Calculated properties

Calculations on Au15Cu30K14 (P4/mmm, #123) with DFT (PBEsol) yield a formation energy of -0.02 eV/atom.
With r²SCAN's bands fitted to HSE06's (with spin-orbit coupling), we obtain for Cd4In6Sb12Te (I-43m, #217) (temperature: 300, bands: hse06, carriers: electrons, doping: 19) a band gap of the bands used, in HSE06 with spin-orbit coupling of 1.30 eV.